Simulation summary

When a vacuum-separated HfO$_{2}$ (001) slab containing 8 cation planes and constructed from the non-centrosymmetric orthorhombic structure (space group Pca2_1) (P along c, adsorption of 1 OH⁻ on the P+ surface and 1 H⁺ on the P− surface per 26 Å²) is calculated with r²SCAN+rVV10 (remark: not checked against measurements; sensitive to the arrangement of H; the k-mesh can miss a band edge), the E$_{vac}$ − E$_{CBM}$(bulk) at the positive polar face is 1.98 eV and the E$_{ea}$ relative to the bulk conduction-band edge (negatively polarised face) is 1.69 eV.
When an unsupported (100) nanosheet comprising 8 cationic layers of t-ZrO$_{2}$ (P42/nmc) (indexing cell: 3.6 × 3.6 × 5.2 Å, adsorbate: O (as peroxide), coverage per face: 1 O per 37 Å² cell) is calculated with r²SCAN+rVV10 (remark: not checked against measurements; it may have no barrier to the lower form; only metastable; the k-mesh can miss a band edge), the electron affinity from the bulk CBM, averaged over both surfaces is 2.37 eV.
We ran one-shot HSE06 on r²SCAN+rVV10 orbitals and geometries on a free-standing (101) film of 8 cation layers cut from polar orthorhombic (Pca21) Hf0.5Zr0.5O2 (polar axis c, Hf and Zr in alternate planes, with 1 × (O replaced by NH) on each face per 37 Å² cell) (remark: not checked against measurements; sensitive to the arrangement of H; the k-mesh can miss a band edge) and found that its E$_{vac}$ − E$_{CBM}$(bulk) at the positive polar face is 0.43 eV and its E$_{ea}$ relative to the bulk conduction-band edge (negatively polarised face) is 2.02 eV.
We ran one-shot HSE06 on r²SCAN+rVV10 orbitals and geometries on a freestanding rutile-type SnO$_{2}$ (P42/mnm) nanosheet with (101) faces and a thickness of 6 cation layers (1 O replaced by NH on each surface per 27 Å² cell) (remark: not checked against measurements; sensitive to the arrangement of H; a one-shot gap may be too wide; the k-mesh can miss a band edge) and found that its EA (average of both surfaces) is 4.90 eV and its calculated E$_{g}$ (counting any surface states) is 2.0 eV.
We ran r²SCAN+rVV10 on the 8-cation-layer free-standing (100) slab of NaCl-type ZnO (Fm-3m) (clean slab) (remark: not checked against measurements; the k-mesh can miss a band edge) and found that its electron affinity from the bulk CBM, averaged over both surfaces is 3.75 eV.
When a free-standing (0001) film of 8 cation layers cut from layered hexagonal (P63/mmc) GaN (pristine surface, indexed using lattice parameters 3.3, 3.3 and 4.7 Å) is calculated with r²SCAN+rVV10 (remark: not checked against measurements; the k-mesh can miss a band edge), the electron affinity from the bulk CBM, averaged over both surfaces is 3.16 eV.